DFT results

- Sn₂NbMo₂S₁₀ (space group P3̄m1): r²SCAN (remark: doubtful: it includes the strain energy of another functional's geometry) E_form -0.6 eV atom⁻¹
- Ru₂NiSi₆ (space group Immm), at the lattice parameters of Co₂NiSi₆: PBE DOS within ~0.2 eV of EF 0.316 states/eV per atom